{"formula": "TlAg2AuF8", "sg": "P-1", "xc": "r2SCAN meta-GGA", "field gradient Vzz (Tl) [×10²¹ V/m²]": 31.2, "field gradient's asymmetry (Tl)": 0.68, "field gradient Vzz (Ag) [×10²¹ V/m²]": 2.94, "field gradient's asymmetry (Ag)": 0.72}